Computed values

aqueous Si(OH)₃-OSiH₃ + OH⁻ reaction (Si–O cleavage, SiO₂ cluster model), no further explicit waters, etchant at 1 mol/L, associative path
functional: PBE0-D3(BJ)/SMD//B3LYP-D4
remark: this method missed its lab check; the change with temperature is unreliable; with so few waters the separated reactants lie too high, so the etchant seems too reactive
log10 of the Eyring rate per bond in s⁻¹ (80 °C, 1 mol/L of etchant): 4.0